| Crystal | Case | Theory | Remark | Energy change on moving the solute from a substitutional site in bulk molybdenum to the ruthenium fracture surface (negative if bound) [eV] |
|---|---|---|---|---|
| In segregated to the coincidence interface between Mo(110) and Ru(0001) | areal solute density 1/1.05 nm⁻², commensurate 15:16 surface cells, θ = 24.7°, ε(Ru) = 3%, 0.9% | r2SCAN | not checked against measurements; an idealized interface, with no sites tried inside the Ru | -1.83 |